DFT results

compound, symmetry, case, theory, remark, result
monoclinic hafnia, P2_1/c, "defect pair of N at the O position and Cu in an interstitial position, most stable geometry for each charge state", HSE06, not checked against measurements, "(+/2+) double donor level above the valence band 1.60 eV; d(ET − EV)/dp, +2/+1 level 0 meV/GPa; pressure coefficient of EC − ε(+2/+1) 1 meV/GPa"
3C-silicon carbide, -, Sb at the C position, r²SCAN with HSE06 band edges + a hydrogenic model with r²SCAN's band mass, this method missed its lab check, (0/+) donor level above the valence band 2.19 eV; (0/+) donor level below the conduction band 0.04 eV